Crystal, Case, Functional, Remark, Relative stacking energy (AbbA BccB set to zero) [meV per unit cell], Interlayer gap Δz between the interfacial atomic planes [Å], ΔV (top vacuum − bottom vacuum) [mV]
bilayer of GaSe-type Ga2SSe (Se-Ga-Ga-S from the bottom) on GaS midway between AbbA BccB and AbbA CaaC stacking, "atomic planes listed from the bottom, A/B/C for anions, layers strained to share one in-plane unit cell", LDA, not checked against measurements, 10.92, 3.221, -204.1
a bilayer of GaSe-type GaInS2 (S-Ga-In-S from the bottom) midway between AbbA BccB and AbbA CaaC stacking, "sites lettered from the bottom, anions in capitals", optB86b-vdW, not checked against measurements, 17.94, 3.151, -665.7